Relaxed structures from a DFT study of Au on Ga's site in InGaAs2 (P-4m2); In and Ga in alternate (001) planes (the real alloy is mostly random)

They can include metastable forms, forms that only their symmetry keeps from distorting, and reference structures, such as a clean host or a free molecule. Many lattices were held, and may come from another functional. Learned potentials proposed many of the starting structures, and made any amorphous part.

A supercell with the defect (108 As, 1 Au, 53 Ga and 54 In atoms), relaxed in r2SCAN:
216
Lattice="12.459 -12.459 0 12.459 12.459 0 0 0 17.7673" pbc="T T T"
In 12.448 -12.439 0.07
In 12.461 -8.324 0.084
In 4.165 0.019 0.068
In 4.152 4.135 0.084
As 8.299 -6.223 1.605
As 12.455 -6.198 1.618
As 16.616 -6.197 1.617
As 4.164 -2.113 1.601
As 8.313 -2.078 1.604
As 12.459 -2.066 1.604
As 16.612 -2.066 1.604
As 20.758 -2.078 1.604
As 8.387 2.079 1.589
As 12.479 2.078 1.599
As 16.592 2.078 1.6
As 20.683 2.079 1.59
As 8.313 6.236 1.605
As 12.459 6.22 1.601
As 16.612 6.22 1.602
As 12.448 10.346 1.601
As 12.338 -10.395 1.714
As 4.274 2.063 1.712
Ga 14.536 10.251 2.935
Ga 10.372 -6.225 2.964
Ga 14.536 -6.112 2.975
Ga 6.238 -2.09 2.959
Ga 10.387 -2.076 2.962
Ga 18.684 -2.076 2.962
Ga 14.535 -2.034 2.959
Au 2.078 2.064 2.956
Ga 6.356 2.076 2.965
Ga 10.426 2.072 2.966
Ga 14.535 2.074 2.962
Ga 18.644 2.072 2.966
Ga 22.714 2.075 2.966
Ga 6.24 6.235 2.963
Ga 10.387 6.221 2.96
Ga 14.535 6.185 2.953
Ga 18.684 6.221 2.96
Ga 10.374 10.369 2.959
As 14.535 -8.198 4.221
As 2.075 -0.131 4.199
As 10.351 -8.302 4.316
As 6.235 -4.163 4.318
As 10.38 -4.149 4.32
As 14.535 -4.07 4.337
As 18.691 -4.149 4.32
As 6.265 -0.01 4.311
As 10.392 -0.003 4.321
As 14.535 0.02 4.326
As 18.678 -0.003 4.321
As 22.805 -0.01 4.312
As 14.535 4.134 4.324
As 6.261 4.157 4.316
As 10.391 4.15 4.319
As 18.68 4.15 4.319
As 14.536 8.228 4.329
As 10.377 8.296 4.318
In 0.017 0.006 5.841
In 4.135 0.006 5.839
In 8.292 -8.293 5.936
In 12.479 -8.288 5.851
In 16.591 -8.289 5.851
In 4.16 -4.161 5.923
In 8.307 -4.152 5.93
In 12.453 -4.141 5.932
In 16.618 -4.141 5.932
In 8.321 -0.008 5.937
In 12.46 0.001 5.934
In 16.61 0.001 5.934
In 20.748 -0.008 5.937
In 8.32 4.166 5.936
In 12.46 4.156 5.931
In 16.611 4.156 5.931
In 8.305 8.307 5.93
In 12.452 8.298 5.923
As 12.477 -10.378 7.465
As 8.303 -6.223 7.544
As 12.46 -6.238 7.512
As 16.61 -6.238 7.511
As 4.147 -2.061 7.501
As 8.31 -2.081 7.543
As 12.457 -2.071 7.545
As 16.614 -2.071 7.545
As 20.76 -2.081 7.544
As 4.134 2.081 7.465
As 8.306 2.078 7.529
As 12.457 2.079 7.538
As 16.614 2.079 7.538
As 20.765 2.078 7.53
As 8.309 6.236 7.544
As 12.457 6.23 7.542
As 16.614 6.23 7.542
As 12.465 10.398 7.502
Ga 10.404 -10.384 8.849
Ga 2.076 2.074 8.844
Ga 6.207 2.076 8.849
Ga 6.229 -6.226 8.896
Ga 10.392 -6.236 8.88
Ga 14.536 -6.238 8.867
Ga 18.679 -6.236 8.88
Ga 2.077 -2.065 8.866
Ga 6.222 -2.066 8.874
Ga 10.385 -2.082 8.9
Ga 14.536 -2.084 8.893
Ga 18.686 -2.082 8.9
Ga 22.849 -2.066 8.874
Ga 10.378 2.075 8.888
Ga 14.535 2.075 8.886
Ga 18.693 2.075 8.889
Ga 10.383 6.233 8.896
Ga 14.536 6.234 8.89
As 10.401 -8.318 10.226
As 14.536 -8.317 10.22
As 10.388 -4.164 10.246
As 14.536 -4.167 10.237
As 18.683 -4.164 10.246
As 6.219 -4.143 10.241
As 2.076 0.009 10.222
As 6.211 0.01 10.227
As 10.375 0 10.245
As 14.535 -0.001 10.24
As 18.696 0 10.245
As 22.859 0.01 10.227
As 6.211 4.141 10.226
As 10.375 4.151 10.244
As 14.535 4.153 10.24
As 18.695 4.151 10.244
As 10.393 8.316 10.242
As 14.536 8.319 10.232
In 8.326 -8.313 11.836
In 12.471 -8.316 11.844
In 8.306 -4.151 11.844
In 20.765 -4.15 11.845
In 0.012 0.013 11.846
In 4.141 0.013 11.846
In 8.287 0.009 11.837
In 12.457 0.001 11.845
In 16.613 0.001 11.845
In 20.783 0.01 11.838
In 4.14 4.143 11.844
In 8.286 4.147 11.835
In 12.457 4.157 11.844
In 16.614 4.157 11.844
In 12.467 -4.168 11.854
In 16.604 -4.168 11.854
In 4.144 -4.131 11.852
In 12.468 8.328 11.852
As 8.319 -6.238 13.449
As 8.297 -2.07 13.446
As 12.46 -2.081 13.448
As 16.611 -2.081 13.448
As 20.774 -2.069 13.447
As 8.293 6.221 13.449
As 12.459 6.238 13.445
As 16.612 6.238 13.445
As 12.469 -10.381 13.469
As 12.471 -6.246 13.465
As 16.6 -6.246 13.465
As 4.143 -2.058 13.465
As 4.143 2.078 13.469
As 8.291 2.078 13.455
As 12.458 2.078 13.451
As 16.613 2.078 13.451
As 20.78 2.078 13.456
As 12.469 10.401 13.465
Ga 10.393 -10.386 14.823
Ga 14.536 -6.254 14.842
Ga 6.235 -6.234 14.791
Ga 10.395 -6.241 14.815
Ga 2.076 -2.057 14.839
Ga 6.225 -2.072 14.81
Ga 10.38 -2.077 14.792
Ga 14.536 -2.083 14.803
Ga 18.692 -2.077 14.792
Ga 2.076 2.07 14.845
Ga 6.219 2.073 14.822
Ga 10.376 2.074 14.797
Ga 14.535 2.074 14.802
Ga 18.695 2.074 14.798
Ga 6.217 6.218 14.815
Ga 10.377 6.225 14.791
Ga 14.536 6.23 14.799
Ga 10.387 10.388 14.81
As 6.237 -4.16 16.145
As 10.38 -4.152 16.149
As 18.692 -4.152 16.149
As 10.384 -0.003 16.148
As 18.687 -0.003 16.148
As 10.384 4.153 16.147
As 18.688 4.153 16.147
As 10.375 8.299 16.144
As 10.4 -8.316 16.19
As 14.536 -8.329 16.227
As 14.535 -4.156 16.164
As 2.076 0.013 16.225
As 6.22 -0.001 16.177
As 14.535 -0.004 16.154
As 22.852 -0.001 16.178
As 6.213 4.143 16.189
As 14.536 4.153 16.151
As 14.535 8.303 16.158
In 12.447 8.288 17.749
In 16.624 8.288 17.749
In 8.297 -8.296 17.763
In 8.306 -4.151 17.759
In 12.45 -4.139 17.758
In 16.621 -4.139 17.758
In 8.314 -0.004 17.76
In 12.457 0.002 17.757
In 16.614 0.002 17.757
In 20.757 -0.004 17.76
In 8.316 4.163 17.762
In 12.458 4.151 17.756
In 16.613 4.151 17.756
In 8.306 8.308 17.76
